Task: estimate the GGA-PBEsol result for the Li3Ga2 (0001) surface (R-3m, no. 166) (9.2 Å slab).
Answer: surface energy per unit area 1.95 J m⁻²

Q: What does GGA-PBEsol give for the CuGaSTe (11-20) surface (R3m, no. 160) (7.9 Å slab)?
A: The surface energy per unit area is 0.32 J m⁻².